formula  symmetry  case  theory  remark  result
Ti(NMe2)4 adsorbed on bare GaN(10-10)  -  molecular adsorption, coverage 1.01 nm⁻²  ωB97M-V//r2SCAN+rVV10  not checked against measurements; partly dissociated, with a bond stretched by over 18%  adsorption energy (negative if bound) -4.33 eV
TiSi2  Cmcm, #63  vacancy-mediated migration of Bi, replacing silicon, paired with a silicon vacancy, with a < c < b  r2SCAN  not checked against measurements  Eb(solute–vacancy), with Eb > 0 for attraction 1.01 eV
MoI4 on Si-terminated tetragonal MoSi2(112) with 19.4 preadsorbed Mo atoms per nm²  -  surface cell area 1.24 nm²  RPBE//rev-vdW-DF2  the same calculation in rev-vdW-DF2 missed its lab check on clean surfaces; the surface itself rearranges; the layer rearranges into a lower form than its reference; an adsorbed state may be short-lived; it may split as it lands  adsorption energy E_ads (negative = bound) -6.44 eV
dimer-reconstructed Ge(100)-(2×1) surface with each dimer atom capped by one I  -  etch step (*Ge)2(*GeI)GeI + Br(g) → (*Ge)2GeIBr + *GeI• (Br• breaking the Ge-Ge dimer bond), 1.28 nm² surface cell  HSE06-D3(BJ)//r2SCAN+rVV10  this method missed its lab check on barriers; its electronic state is in doubt; semilocal DFT tends to lower or remove radicals' barriers; the etchant has already bound at the start; the saddle may be that of another motion; without the halogen atom's spin-orbit coupling  ETS − E_separated reactants -0.59 eV
zinc-blende GaP  F-43m  Cd on Ga's site next to N on P's site, charge -1, C3v symmetry  r2SCAN  -  average distance between the defect N and its 3 neighbouring Ga atoms in a supercell of 64 lattice sites sampled at a single k-point 1.994 Å; net spin magnetic moment 0 μB
a-InZnO (In:Zn = 1:2)  -  Zn atom (bonded to 3 O and 1 H; to 4 O without the defect; 1.85 Å from the defect) at an O vacancy holding one H (charge -1; as H on metal; the missing O was bonded to 4 Zn; nearest metals Zn at 1.8 Å, Zn at 1.8 Å, Zn at 2.0 Å, Zn at 2.1 Å and Zn at 2.9 Å)  LAK on r2SCAN geometries  such values missed their lab check; a learned potential made the glass; it may ionize in a larger cell; metals trap two of the electrons, and in HSE06 such forms are almost never as stable as charge +1  ⁶⁷Zn NQCC (C_Q) 24.9 MHz
diffusion of the interstitial O along the coincidence interface of tetragonal WSi2(110) with Si-terminated 3C-SiC(111)  -  4:9 heterointerface supercell, azimuthal angle 0.2°, misfit strain of -1.7% and -2.5% accommodated in SiC  RPBE  the same calculation in r2SCAN missed its lab check; an idealized interface  Em along [-111] 1.97 eV; migration energy in the plane, orthogonal to [-111] 1.97 eV; lowest-direction migration energy relative to bulk 1.10 eV; migration barrier in the easiest direction minus the bulk's, plus the segregation energy -2.99 eV
OsAl  Pm-3m  free-standing 0.64 nm thick (110) film, 3 atomic layers, 300 K, current along [1-10]  PBEsol on rescaled r2SCAN geometries  not checked against measurements  ballistic conductance normalised to width 8.74 G₀/nm; ballistic conductance per unit area 1.07 ×10¹⁵ S/m²; bulk-normalized ballistic conductance per area 0.778; conductivity normalised by its bulk value at the same constant τ 0.546
clean (111) surface of copper  -  C atom (in C2H6Al; bonded to 3 H and Al; one of 2 alike) of the adsorbed product of the step AlHMe2 → AlMe2* + H*, adsorbate coverage of 1.14 per nm²  r2SCAN+rVV10  the product may have lower forms  d(C–H) 1.09 Å; d(C–Al) 1.97 Å; z coordinate relative to the highest non-hydrogen atom of the slab without adsorbate 3.3 Å
monoclinic HfO2  P2_1/c, #14  Sn-for-Hf substitution neighboring a Sn-for-Hf substitution, charge -1, spin 1/2, about C1 symmetry, nucleus: Sn with 6 O at 2.06 to 2.43 Å, part of the defect and with the most spin  DD-PBE0 on HSE06 geometries  this charge is never the stable one; the isotropic part lacks core polarization  ¹¹⁹Sn isotropic hyperfine parameter -24697 MHz; ¹¹⁹Sn dipolar hyperfine coupling T (A∥ = a_iso + 2T) -76.6 MHz
(111) face of bare aluminum  -  ordered monolayer of the carboxylic acid C5H10O2 (R-COOH → RCOO* + ½ H2, R = butyl), 1-molecule cell, 3.63 molecules/nm²  r2SCAN+rVV10 on rev-vdW-DF2 geometries  not checked against measurements; a thicker slab binds a little more weakly  monolayer formation energy per molecule from the uncoated substrate and the vapor (negative values favorable) -2.06 eV
near-surface B diffusion into the Al-terminated Al3Ti(110) slab  -  1.4 B/nm², most stable site at depth ≤ 2.15 Å → most stable site at 2.15–5 Å depth  rev-vdW-DF2 + harmonic transition-state theory  not checked against measurements  decadic logarithm of the 200 °C rate coefficient in s⁻¹ -1.6; decadic logarithm of the 300 °C rate coefficient in s⁻¹ 1.0; decadic logarithm of the 400 °C rate coefficient in s⁻¹ 2.8
CH3CH(CH3)NCHCH3 adsorbed on Al/Cu-terminated η2-CuAl(001) (axes b < c < a)  -  -  optB88-vdW//rev-vdW-DF2  the same calculation in rev-vdW-DF2 missed its lab check  adsorption energy E_ads (negative = bound) -1.93 eV; energy of formation from CH4(g), NH3(g) and H2(g) 2.55 eV
reactant complex of the gas-phase abstraction Mo((CH3)3CN)2(N(CH3)2)2 + H → Mo((CH3)3CN)2(CH3NCH2)(N(CH3)2) + H2  -  spin-1/2 state  ωB97M-V//ωB97X-D3(BJ)  not checked against measurements  enthalpy relative to the separated reactants at 298 K 1.6 kJ mol⁻¹
amorphous SiO2 with 4.1 OH per nm²  -  band of the scissor of CH2 bonded to two C (mixed with the antisymmetric deformation of CH3 bonded to C; one mode per cell) at the reacting site after the step O-H* + O-Si(nPr)Cl2* → (O)2Si(nPr)Cl* + HCl (earlier: Si(nPr)Cl3 binds at O-H and loses Cl as HCl), 1.5 nm² cell  r2SCAN+rVV10  not checked against measurements; one small patch, and a learned potential made the glass; the product may have lower forms  per-cell infrared absorption intensity for light polarized normal to the surface 0.5 km/mol
the reaction Mo(CH2CHCH2)Cp(CO)2* → Mo(CH2CHCH2)Cp(CO)* + CO* on Mo(321) precovered with 10.8 O per nm²  -  1.67 nm² cell  RPBE//rev-vdW-DF2  the barrier may be far too high, as the path may not begin at the reactant's lowest pose; the saddle has no imaginary mode on a rigid slab; the clean surface was searched harder than the layer; it binds differently on the clean surface  transition-state destabilisation relative to the clean surface, both energies referenced to the gas (positive = less stable) 5.53 eV
a-InGaZnO (In:Ga:Zn = 5:1:3)  -  nearest metal to an H on metal at interstitial H (charge -1)  HSE06 on r2SCAN geometries  such values missed their lab check, which had only other elements; a learned potential made the glass; some sites include a lasting rearrangement of the glass; most sites probably have a lower form  mean absolute ¹¹⁵In NQCC (C_Q) for 13 sites occupied by In 230 MHz; lowest absolute value of C_Q(¹¹⁵In) across 13 sites occupied by indium 121 MHz; ¹¹⁵In C_Q magnitude (max. of 13 In sites) 379 MHz; 1σ spread in the magnitude of C_Q(¹¹⁵In) across 13 In sites 87 MHz; ¹¹⁵In quadrupole coupling constant magnitude C_Q averaged over the 3 sites where the ¹¹⁵In bonds to 4 O and 1 H 238 MHz; ¹¹⁵In quadrupole coupling constant magnitude C_Q averaged over the 8 sites where the ¹¹⁵In bonds to 5 O and 1 H 229 MHz
bare Co(0001)  -  surface Co atom (bonded to 9 Co, and to In of the adsorbate; level with the adsorbate-free surface's top heavy atom; one of 2 alike) beside the adsorbed product of the step InMe3 → InMe2* + Me*, coverage 1.19 per nm²  r2SCAN on r2SCAN+rVV10 geometries  the product may have lower forms  initial-state Bader charge of Co (no core hole) -0.10 e; Co Bader charge (core-hole state, incl. hole charge) -0.18 e; Co atomic spin moment (ground state) 1.76 μB; Co local magnetic moment (spin part, with core hole) 0.46 μB
V2N  P-31m  Ti migration by the vacancy mechanism, on V's site, paired with a vacancy of V  r2SCAN  not checked against measurements; a lower path may be missing; activation energies built on it missed their lab check  migration barrier within the (001) plane 2.55 eV; upper bound on the migration barrier for three-dimensional diffusion 2.59 eV; highest transition-state energy among the impurity hops, referenced to the ground-state impurity–vacancy complex 2.43 eV
a-InGaZnO (In:Ga:Zn = 2:1:3)  -  In atom (bonded to 5 O; to 6 O without the defect; 2.58 Å from the defect) at an O vacancy holding two H (charge 0; as two H on metals; the missing O was bonded to 4 In; nearest metals In at 2.2 Å, In at 2.3 Å, In at 2.4 Å, In at 2.8 Å and Zn at 3.0 Å)  r2SCAN  not checked against measurements; a learned potential made the glass; with the core hole its sign may differ  In 1s XPS binding energy shift (initial-state approximation) referenced to the mean of all In sites in the defect-free film 0.38 eV; ΔEB(In 1s, initial state) with respect to the same site in the defect-free cell 0.39 eV
CH3OH* → CH2OH* + H* on Ru(0001) already carrying 5.9 × 10¹⁴ Cl adatoms/cm²  -  surface cell area 1.02 nm²  r2SCAN+rVV10//rev-vdW-DF2  not checked against measurements  reaction energy at infinite separation of the adsorbed species 0.23 eV
bilayer of H-MoSeTe (Te-Mo-Se from the bottom) on H-MoSeTe (Se-Mo-Te from the bottom) in AbA BcB stacking  -  stacking listed bottom to top, anions in uppercase  rev-vdW-DF2 with spin-orbit coupling  not checked against measurements  VB splitting at K (top two bands) 51 meV; avg. ESP at upper-layer atoms minus avg. ESP at lower-layer atoms -30.0 mV
hydroxylated anatase TiO2(001) (4.7 terminal OH nm⁻²)  -  reaction O-H* + Si2Cl6 → O-Si(SiCl3)Cl2* + HCl (first ligand exchange; SiCl3 = trichlorosilyl), 1.28 nm² surface cell  RPBE//r2SCAN+rVV10  r2SCAN+rVV10 missed its lab check on barriers; other bonds change too; the saddle may be that of another motion  energy barrier from a local minimum to a saddle point, largest along the path 0.71 eV; ETS − E(separated reactants) 1.19 eV; reverse barrier (largest rise from a minimum to a saddle) 0.29 eV
Nb2N  P-31m, #162  O diffusing interstitially, highest-D direction, (001) in-plane, exposed to H2O and H2 each at 1 bar, Henrian behavior and no compound precipitation assumed  RPBE + harmonic transition-state theory on rescaled r2SCAN geometries and vibrations  not checked against measurements  log10 P (permeability in atoms/m/s, T = 100 °C) -5.6; log10 P (permeability in atoms/m/s, T = 400 °C) 5.9; log10 P (permeability in atoms/m/s, T = 800 °C) 11.3